Simulation summary

Calculations on K5NaSe3 (space group P-62m) (at 1.5 GPa) with PBE yield an a-axis length of 8.799 Å, a c of 4.530 Å, a volumetric mass density of 2.490 g/cm3, a nearest-neighbor distance averaged over all atoms of 3.045 Å, a shortest Na–neighbor distance in the first coordination shell of 2.718 Å and a longest center-to-vertex distance in the Na coordination polyhedron of 2.718 Å.